We ran rev-vdW-DF2 on a P-stacked heterobilayer of GaSe-structured InS over ZrSe2 with the AbC BccB stacking sequence (sites lettered from the bottom, anions in capitals, strained to a common lattice) (remark: not checked against measurements; sensitive to the choice of valence shells) and found that its energy relative to AbC AbbA stacking is 21.51 meV per unit cell and its vdW gap d_vdW (atomic plane to atomic plane) is 3.081 angstrom. When lead incorporated on the zinc sublattice (PbZn) in ordered Mg0.5Zn0.5Se (P-4m2) (an ordered alloy) is calculated with hybrid DFT (HSE06), the zero-phonon line for electron capture in charge state +1 is 1.88 eV, the Franck–Condon shift for electron capture at charge +1 is 0.38 eV, the average phonon energy ⟨ħω⟩ for electron trapping at a defect of charge +1 is 27 meV, the Huang–Rhys factor (lower bound) for electron capture in the +1 charge state is 14.2, the classical electron capture barrier ΔEb (initial charge +1) is 1.47 eV and the photoluminescence peak energy for radiative recombination of a conduction-band electron with the defect in charge state +1 is 1.50 eV. When a Zn atom (bonded to 4 O; 3.14 Å from the defect) at an O vacancy holding two H (charge 0; as two H on metals; the missing O was bonded to 2 In, 1 Ga and 1 Zn; nearest metals Zn at 2.1 Å, Ga at 2.1 Å, In at 2.2 Å, In at 2.3 Å and In at 3.4 Å) in amorphous In-Ga-Zn oxide (In:Ga:Zn = 5:1:3) is calculated with DFT (r2SCAN) (remark: not checked against measurements; a learned potential made the glass; with the core hole its sign may differ), the initial-state Zn 1s core-level binding energy shift relative to the Zn average in the defect-free film is 0.24 eV and the initial-state zinc 1s core-electron binding energy minus that of the same atom without the defect is 0.06 eV. We ran ωB97X-D3(BJ) on ReF6 + AlCl3 → ReClF5 + AlCl2F (gas-phase ligand exchange) and found that its transition-state entropy at 298 K and 1 bar (relative to the separated reactants, doublet path, step 2 of 2) is -177.1 J/(mol K) and its zero-point contribution to the transition-state enthalpy (relative to the separated reactants, doublet path, step 2 of 2) is 7.4 kJ/mol. We ran DFT-PBEsol on the band of the Mo-F stretch of F bonded to Al and Mo (mixed with the Al-F stretch of F bonded to Al and Mo; the highest in wavenumber of 3 such; one mode per cell) at the reacting site after the step MoF6 → MoF5* + F* on clean Al(111) surface (1.1 nm² cell) (remark: the product may have lower forms) and found that its mean bond distance of the stretching bonds is 2.072 angstrom. We ran HSE06 on r2SCAN geometries on an H atom (neighbours In at 1.86 Å (which has 4 O), In at 2.30 Å (5 O); nearest O at 2.61 and 2.75 Å) at an O vacancy holding one H (charge +1; as H on metal; the missing O was bonded to 3 In and 1 Zn; nearest metals In at 2.2 Å, In at 2.5 Å, Zn at 2.5 Å, In at 2.5 Å and In at 3.0 Å) in amorphous InGaZnO_x (In/Ga/Zn molar ratio 1/3/6) (remark: such values missed their lab check, which had only other elements; a learned potential made the glass) and found that its ²H quadrupole coupling constant C_Q is 0.038 MHz and its quadrupole asymmetry parameter η is 0.44. When the aqueous species Sr(C3H3O4)(H2O)6⁺ (dodecahedral, singlet, ligand bound by 2 carboxyl O, protonated at carboxyl O; ligand, in any protonation state: malonate) is calculated with ωB97M-V/SMD//B3LYP-D4 with no outer waters, the Sr partial atomic charge (IAO) is 1.78 e, the malonate ligand IAO charge is -0.93 e, the mean q_IAO per H₂O ligand is 0.03 e and the IAO charge on the most positive H is 0.426 e. We ran RPBE on r2SCAN geometries on In on Al's site in PtAl2 (Fm-3m) (remark: not checked against measurements) and found that its solution energy of In relative to bulk In and bulk Al is 0.99 eV. When P21/c ZrO2 with 12.5% of the cations replaced by La and 6.25% by W (stress-free, one quasi-random Zr26La4W2O64 cell) is calculated with DFT (LDA) (remark: not checked against measurements; the monoclinic phase is strongly distorted), the pseudocubic short-axis length is 5.136 angstrom, the bpc (apc ≤ bpc ≤ cpc) is 5.175 angstrom and the longest edge of the pseudocubic cell is 5.382 angstrom. When dissolved Bi in titanium (P63/mmc) is calculated with optB86b-vdW on r2SCAN geometries (remark: the same calculation in r2SCAN missed its lab check on differences between solutes), the equilibrium activation enthalpy of vacancy-assisted diffusion, with its most stable site as the zero of energy is 2.40 eV. When wz-ZnO with a cation-site Cd concentration of 25% ((0001) film at -1% biaxial strain, one quasi-random Zn36Cd12O48 cell, uniform polarization reversal through the layered hexagonal structure) is calculated with DFT (r2SCAN) (remark: not checked against measurements), the polarization switching barrier is 269.8 meV per formula unit, the energy difference between the reversed and initial states at fixed dopant positions is 0.9 meV per formula unit and the spontaneous polarisation along c, taken as half the switched charge is 83.1 μC/cm2. We ran PBE0-D3(BJ)/SMD//B3LYP-D4 on the aqueous cleavage of the Hf-N bond of Hf(NH2)3-NHHf(NH2)3 (a cluster model of a nitrogen-rich nitride of Hf) by OH⁻ (3 further explicit waters, etchant at 1 mol/L, hydrolysis) (remark: this method missed its lab check; the metal has fewer neighbors than in many solids, so may react far more easily than its film; the metal may hold too few waters; ωB97M-V's barriers on metals are below measured ones; forms with a further bridge, which can be much lower, were left out) and found that its Δ‡G at 25 °C (greatest increase from the reactants or any preceding local minimum) is 48.1 kJ mol⁻¹ and its common logarithm of the transition-state theory (TST) rate per bond per second in 1 molar etchant at 25 °C is 4.4.